First-principles data

According to r²SCAN-D4//ωB97X-D3(BJ), the gas-phase EI fragmentation CoO(OH) + e⁻ → [Co(OH)]⁺ + O + 2e⁻ (remark: not checked against measurements) has a thermochemical onset at 0 K of 13.01 eV.